## CuBa2S2Cl2 [I4/mmm, no. 139]
isotropic Eliashberg theory in PBEsol results
isotropic Eliashberg Tc: 0.0 K

## ZnPtGe [F-43m, no. 216]
isotropic Eliashberg theory in PBEsol results
isotropic Eliashberg Tc: 4.8 K

## Ga2NbZr3 [P-3m1, no. 164]
isotropic Eliashberg theory in PBEsol results
isotropic Eliashberg Tc: 4.4 K

## CdPtNb6 [Pm-3, no. 200]
isotropic Eliashberg theory in PBEsol results
isotropic Eliashberg Tc: 16.2 K

## GaTc3Th2 [Cmcm, no. 63]
isotropic Eliashberg theory in r2SCAN results
isotropic Eliashberg Tc: 6.3 K

## cubic Laves phase LaAl2 [Fd-3m]
isotropic Eliashberg theory in PBEsol results
isotropic Eliashberg Tc: 2.9 K
expt.: superconducting temperature = 3.2 K

## B2 AgMg [Pm-3m, no. 221]
isotropic Eliashberg theory in PBEsol results
isotropic Eliashberg Tc: 0.0 K

## AgBaH3 [Pm-3m, no. 221]
isotropic Eliashberg theory in PBEsol results
isotropic Eliashberg Tc: 3.7 K

## AlTiZr2H [P4/mmm, no. 123]
isotropic Eliashberg theory in PBEsol results
isotropic Eliashberg Tc: 3.1 K

## BeTiB [P-6m2, no. 187]
isotropic Eliashberg theory in PBEsol results
isotropic Eliashberg Tc: 0.1 K

## ZrTaTc2 [Fm-3m]
isotropic Eliashberg theory in PBEsol results
isotropic Eliashberg Tc: 0.7 K

## RhTi2 [I4/mmm, no. 139]
isotropic Eliashberg theory in PBEsol results
isotropic Eliashberg Tc: 0.0 K

## In2Lu [P6/mmm, no. 191]
isotropic Eliashberg theory in PBEsol results
isotropic Eliashberg Tc: 0.3 K

## SnTl2Na [I4/mmm, no. 139]
isotropic Eliashberg theory in PBEsol results
isotropic Eliashberg Tc: 2.5 K

## TcReMo2 [P4_2/mmc, no. 131]
isotropic Eliashberg theory in PBEsol results
isotropic Eliashberg Tc: 17.0 K

## Ag3PdNa2 [R-3m, no. 166]
isotropic Eliashberg theory in PBEsol results
isotropic Eliashberg Tc: 0.0 K

## CdLi [Pm-3m, no. 221]
isotropic Eliashberg theory in PBEsol results
isotropic Eliashberg Tc: 0.4 K

## CuBa2S2Br2 [I4/mmm, no. 139]
isotropic Eliashberg theory in PBEsol results
isotropic Eliashberg Tc: 0.0 K

## Ti2O3F [P4/mmm, no. 123]
isotropic Eliashberg theory in PBEsol results
isotropic Eliashberg Tc: 0.0 K

## Ti2B2N [R-3m, no. 166]
isotropic Eliashberg theory in PBEsol results
isotropic Eliashberg Tc: 6.4 K

## In3Ti [I4/mmm, no. 139]
isotropic Eliashberg theory in PBEsol results
isotropic Eliashberg Tc: 0.0 K

## 1T-rhodium ditelluride
isotropic Eliashberg theory in r2SCAN results
isotropic Eliashberg Tc: 4.0 K
expt.: RhTe2 (pyrite type, Pa-3): superconducting temperature = 1.51 K (low-temperature modification)

## ZnPtLa4 [Pmn2_1, no. 31]
isotropic Eliashberg theory in r2SCAN results
isotropic Eliashberg Tc: 4.8 K

## ZnSr2Si3 [Imm2, no. 44]
isotropic Eliashberg theory in PBEsol results
isotropic Eliashberg Tc: 0.9 K

## PdBaSb [P-6m2, no. 187]
isotropic Eliashberg theory in PBEsol results
isotropic Eliashberg Tc: 0.7 K

## TlPt2Y2 [P4/mbm, no. 127]
isotropic Eliashberg theory in PBEsol results
isotropic Eliashberg Tc: 1.1 K

## Zn2Sr [Imma, no. 74]
isotropic Eliashberg theory in PBEsol results
isotropic Eliashberg Tc: 0.5 K

## ThLa4 [I4/mmm, no. 139]
isotropic Eliashberg theory in PBEsol results
isotropic Eliashberg Tc: 9.8 K

## RhZr2H2 [I4/mmm, no. 139]
isotropic Eliashberg theory in PBEsol results
isotropic Eliashberg Tc: 3.6 K

## Ti6C2O [P-31m, no. 162]
isotropic Eliashberg theory in PBEsol results
isotropic Eliashberg Tc: 5.2 K

## InTlPd3Se2 [R-3m, no. 166]
isotropic Eliashberg theory in PBEsol results
isotropic Eliashberg Tc: 0.2 K

## BeTcSc2 [Fm-3m, no. 225]
isotropic Eliashberg theory in PBEsol results
isotropic Eliashberg Tc: 2.7 K